| Formula | Symmetry | System | Theory | Remark | Result |
|---|---|---|---|---|---|
| LiSbS | P21/m | (010) surface, 6.5 Å film | r2SCAN | - | mean distance to the closest neighbouring atom 2.418 angstrom; film thickness t from the outermost nuclear positions 4.421 angstrom; shortest nearest-neighbor distance 2.396 angstrom |
| barium lead rhodium germanide BaPbRhGe2 | Fmm2 | - | BEEF-vdW | - | DOS near EF (about ±0.4 eV) 0.474 states/eV per atom |
| Rb2MgHF3(100) slab | Immm | 4.0 Å thin film | LDA | - | CBM depth below vacuum 0.95 eV |
| intermetallic Pt2Pd8Bi | P-1 | neutral Pd vacancy (site 3 of 4), 33-atom supercell, referenced to the pure elements | MS-PBEl | doubtful: it includes the strain energy of another functional's geometry | formation enthalpy 0.86 eV |
| intermetallic TaAl2 | Pnma | substitutional Zr impurity at the Ta site, 1 out of 8 | r2SCAN+rVV10 | - | DOS near EF (about ±0.4 eV) 0.355 states/eV per atom |
| WMo3S6Te2 | P3m1 | - | PBEsol+DMFT | - | largest long-lived d-shell local moment in the paramagnetic state 0.028 μ_B; largest equal-time local magnetic moment of any d shell 1.755 μ_B |
| MnPt2Al4 | R-3m | (0001) surface, 13.5 Å film | PBEsol | - | specific surface energy 1.59 J m-2 |
| In5AlP4As2 | Pm | Te substituting for P (site 3 of 4), 1 in 16 | r2SCAN+D3(BJ)+SOC | doubtful: it includes the strain energy of another functional's geometry | energy of substitution 0.93 eV |
| intermetallic SrIn5 | F-43m | - | r2SCAN | - | a-axis lattice constant 8.823 angstrom |
| beta1-Cu3Al | Fm-3m | substitutional Li impurity at the Cu site (next to 4 Al and 4 Cu), 8.33% Li doping | r2SCAN | - | a-axis lattice constant 5.792 angstrom; avg. dopant–NN distance (8 neighbors) 2.518 angstrom; relative variation of the volume per atom 0.538 % |
| intermetallic NbPt12Al3 | P4/mmm | neutral Al vacancy (site 1 of 2), supercell of 32 atoms | v2-sregTM | - | DOS near EF (about ±0.4 eV) 0.566 states/eV per atom |
| intermetallic Nb4Co3Ir | Pm | - | r2SCAN | - | calculated density 10.35 g cm⁻³; mean distance to the closest neighbouring atom 2.532 angstrom; a-axis lattice constant 5.130 angstrom; unit-cell edge length b 4.089 angstrom; c-axis length 5.666 angstrom; lattice angle β of the conventional cell 91.00 deg |
| palladium indium germanide Pd7InGe2 | I4/mmm | (100) face, 6.0 Å thin film | PET-OMAD-S (machine-learned potential) | - | specific surface energy 1.47 J m-2 |
| intermetallic V6AlSn | Pm-3 | substitutional Ge impurity at the Al site, 1 out of 4 | PBEsol | - | DOS near EF (about ±0.4 eV) 1.369 states/eV per atom; near-EF spin polarization -2.01 %; net spin magnetisation per cell 1.448 μ_B; maximum local spin moment 0.048 μ_B |
| Ga4N2PAs | Cm | neutral As interstitial, supercell of 32 atoms | r2SCAN | - | DOS near EF (about ±0.4 eV) 0.155 states/eV per atom |
| tantalum sulfide TaS2 | - | substitutional Bi impurity at the S site in a sheet, 1 out of 24 | PBEsol | doubtful | work function φ 4.90 eV |
| La2Y3LuO9 | P3m1 | neutral La vacancy (site 1 of 2), 45-atom cell, from the pure elements | OFR2 | doubtful: it includes the strain energy of another functional's geometry | formation enthalpy 12.90 eV |
| Ge5C | P-3m1 | neutral C vacancy, supercell of 36 atoms | r2SCAN | - | average outward relaxation of the first-neighbor shell around the defect -1.302 angstrom; largest atomic shift in the host crystal 1.302 angstrom |
| intermetallic Au2In(101) slab | I4/mcm | 9.1 Å thin film | HSE06 | - | computed E_gap 0.00 eV |
| CaCuBi | P4/nmm | - | LDA | - | DOS near EF (about ±0.2 eV) 0.127 states/eV per atom |
| intermetallic Mg5Y | R32 | neutral Mg vacancy (next to 9 Mg and 3 Y), supercell size: 24 atoms, chemical potential limit: Mg-rich | SevenNet-0 (machine-learned potential) | - | formation enthalpy 0.83 eV |
| CsSnF2Br | Cm | - | HSE06 | - | computed Eg^dir 3.798 eV; harmonic average of the effective mass of holes over crystal directions 0.744 mₑ |
| intermetallic CaAgCu4 | F-43m | neutral Cu on the Ag site, supercell of 24 atoms | r2SCAN+SOC | - | DOS near EF (about ±0.4 eV) 0.397 states/eV per atom |
| Ba3Ag4Sn2 | C2/m | (010) surface, 7.2 Å film | HISS | - | computed E_gap 0.00 eV |